Simulation summary

Al3Zr (I4/mmm), V_Zr–H_i pair, Al3Zr-type structure; RPBE (remark: not checked against measurements); relative formation energy of H (most stable site = 0) under extreme Al-rich conditions, at which a native defect forms at no energy cost: 0.00 eV; relative formation energy of H (most stable site = 0) under extreme Zr-rich conditions, at which a native defect forms at no energy cost: 2.37 eV; E_f − E_f,min for H sites at mid-range chemical potentials: 1.14 eV
Si2Zr (Cmcm), V_Zr–H_i pair; DFT-PBEsol (remark: not checked against measurements); relative formation energy of H (most stable site = 0) under extreme Zr-rich conditions, at which a native defect forms at no energy cost: 4.24 eV; relative formation energy of H (most stable site = 0) under extreme Si-rich conditions, at which a native defect forms at no energy cost: 0.00 eV; E_f − E_f,min for H sites at mid-range chemical potentials: 1.50 eV